Calculated properties

Crystal; Symmetry; Method; Remark; net magnetization [Bohr magnetons per atom]
Li4ON2; Imm2; r2SCAN; -; 0.00
Zn2Nb4Zr3; I4/mmm; r2SCAN; -; 0.00
Ni5MnTi2O12; P1; r2SCANh; the magnetic order is undecided; 0.00
huntite (CaMg3C4O12); -; r2SCAN; -; 0.00
Ir2RhNi2; C2/m; r2SCAN+rVV10; the magnetic order is undecided; 0.07
Mn10Co3N13; R3m; r2SCAN; -; 0.00
PtLu2O2; P-3m1; r2SCAN+rVV10; -; 0.00
Ni4TbP2; P42/mnm; r2SCAN; 4f moments left out; 0.00
ZrTiRu2Rh2Al2; P4mm; HSE06; -; 0.00
Ni2MnS3; P63/mmc; r2SCAN; -; 0.00
Nb2CuAsS2; P-3m1; r2SCAN; -; 0.00
Si2CS2; I-4m2; HSE06; -; 0.00
Y7CaN8; Fm-3m; r2SCAN; -; 0.00
V4CAs3; P63/mmc; PBEsol; -; 0.00
Th4CN3; Pm-3m; r2SCAN; -; 0.00
InSiPS; R3m; r2SCAN+rVV10; -; 0.00
SnIn2Te3; P3m1; r2SCAN+rVV10; -; 0.00
InSmS3; Pmc21; HSE06+D3; 4f moments left out; 0.00
GaNiMg2; P63/mmc; r2SCAN; -; 0.00
ZnLiGe; F-43m; PBEsol; -; 0.00
ScRbF3; R-3m; r2SCAN; the magnetic order is undecided; 0.00
MoZnBaF7; P21/c; r2SCAN+U; the magnetic order is undecided; 0.00
TaF3; Immm; r2SCAN+rVV10; -; 0.00
SnAl4BaTe8; C2; r2SCAN; -; 0.00